Computed values

At the RPBE//rev-vdW-DF2 level, adsorbed CH<sub>2</sub>CHC(O)CHC on Ru(0001) (remark: the same calculation in rev-vdW-DF2 missed its lab check) shows a formation energy (against CH4(g), H2O(g) and H2(g)) of 6.34 eV.
At the HSE06 ΔSCF on r2SCAN+rVV10 geometries level, an O atom (in Cl3H2HfO3Si; bonded to Si and Hf) of the adsorbed product of the step Hf-O-H* + SiCl4 → Hf-O-SiCl3* + HCl (earlier: HfCl4 binds at O-H and loses Cl as HCl, then H2O replaces the grafted group's Cl with OH, releasing HCl (three times)) on (101) face of alpha-cristobalite SiO<sub>2</sub> carrying 4.9 hydroxyls per square nanometre as single silanols (0.61 nm⁻² coverage) (remark: not checked against measurements; the product may have lower forms) shows a core-level O 1s binding-energy shift (relative to O bonded to 2 H in gaseous H2O) of -2.58 eV.
According to ωB97M-V//r2SCAN+rVV10 with a CCSD(T) cluster correction, the reaction N-H* + N-SiH2I* → (N)2SiH2* + HI (later ligand exchange; following N-H* + SiH2I2 → N-SiH2I* + HI; the grafted Si is bonded to one NH of the surface) on β-Si<sub>3</sub>N<sub>4</sub>(0001) with 6.0 surface NH<sub>2</sub> and 6.0 surface NH species per square nanometre (1.50 nm² simulation cell) (remark: not checked against measurements) has a reaction energy (to the separated products) of 0.93 eV, a reaction energy (to the adsorbed products, before desorption) of 0.04 eV and a desorption energy of the gaseous product of 0.90 eV.
According to HSE06 on r2SCAN+rVV10 geometries, a free-standing (100) film of 3 cation layers cut from antipolar orthorhombic (Pbca) HfO2 (indexed on a 10.0 × 5.2 × 5.0 Å cell, bare) (remark: not checked against measurements; it may have no barrier to the lower form; only metastable; the k-mesh can miss a band edge) has an ionisation energy (face with the higher vacuum level) of 8.02 eV, an ionisation energy (face with the lower vacuum level) of 7.77 eV, an electron affinity (face with the higher vacuum level) of 3.21 eV, an electron affinity (face with the lower vacuum level) of 2.96 eV and a theoretical band gap (counting any surface states) of 4.81 eV.
At the B2GP-PLYP-D3(BJ)//ωB97X-D3(BJ) level, the gas-phase dissociative ionization e⁻ + AlBr3(PMe3) → AlBr3⁺ + PMe3 + 2 e⁻ (remark: not checked against measurements) shows a thermochemical threshold energy at 0 K of 12.10 eV.
According to PBEsol ΔSCF on r2SCAN+rVV10 geometries, a surface O atom (bonded to 2 Ti; 0.9 Å below the surface's top heavy atom; one of 6 alike) of fluorinated anatase TiO2(001), with 4.7 terminal F per nm² (remark: its lab check passed, but had no case like this; the real surface's full reconstruction is left out) has a core-level O 1s binding energy (from the vacuum level, calibrated to one measured line) of 536.76 eV and a core-level O 1s binding-energy shift (relative to the substrate's own line) of 0.16 eV.
According to hybrid DFT (HSE06), a Zn antisite on the Ga site in InGaZnO<sub>4</sub> in P2/m (ordered cations, spin moment of 2 μB in the +1 charge state and 1 μB in the 0 charge state, with the +1 state in a metastable geometry) (remark: such energies were too low in their lab check) has a vertical emission energy if radiative (electron capture at charge +1) of 2.10 eV and a vertical photoionization energy (hole release from charge +1) of 0.92 eV.
According to rev-vdW-DF2, B<sub>2</sub>H<sub>6</sub> adsorbate on a clean RuAl(110) substrate (coverage 1.00 per nm², reacted: split into B2H4 (on Ru) and 2 × H (on Ru), 3 B-H bonds opened) (remark: the same calculation in r2SCAN+rVV10 missed its lab check; other products may be lower) has a reactive adsorption energy from the gas (negative if exothermic) of -2.91 eV.
According to hybrid DFT (HSE06), an Au-on-Hf substitution in ordered Hf<sub>0.5</sub>Zr<sub>0.5</sub>O<sub>2</sub> in Pc (chemically ordered alloy, most stable configuration at every charge state) (remark: not checked against measurements) has a relaxation volume (charge -1, Fermi level at the valence band top) of 1.1 Å³, a relaxation volume (charge -1, Fermi level at the conduction band bottom) of -0.7 Å³, a slope of the formation energy with tensile biaxial strain in the (001) plane (charge -1, Fermi level at the valence band top) of 60 meV/% and a slope of the formation energy with tensile strain under uniaxial stress along [100] (charge -1, Fermi level at the valence band top) of 2 meV/%.
According to DFT-LDA, wurtzite AlN co-doped with Mg (25% of cation sites) and Sn (25% of cation sites) (unstressed, disorder represented by a single Al<sub>24</sub>Mg<sub>12</sub>Sn<sub>12</sub>N<sub>48</sub> quasirandom cell) (remark: the same calculation in r2SCAN+rVV10 missed its lab check) has an optical permittivity perpendicular to c of 5.40 and an optical permittivity along c of 5.69.
At the HSE06 ΔSCF on r2SCAN+rVV10 geometries level, an N atom (bonded to 2 C and Zr) of intact adsorbed ZrCp(NMe2)3 on bare Si(100), with buckled dimers (p(2×2)) (coverage 0.85 per nm²) (remark: its lab check passed, but had no case like this; partly dissociated, with a bond stretched by over 18%) shows a core-level N 1s binding energy (from the vacuum level of the adsorbate-free surface, calibrated to one measured line) of 403.19 eV.
At the a collision-limit estimate on r2SCAN-D4//PBE0-D3(BJ) level, the gas-phase reaction Zr(NMe2)3(iPr-amd) → Zr(NMe2)3 + iPr-amd (iPr-amd: N,N'-diisopropylacetamidinato) (remark: not checked against measurements) shows a log10 of an upper bound on the high-pressure rate constant in s⁻¹ (200 °C) of -25.3, a log10 of an upper bound on the high-pressure rate constant in s⁻¹ (300 °C) of -17.2 and a log10 of an upper bound on the high-pressure rate constant in s⁻¹ (400 °C) of -11.5.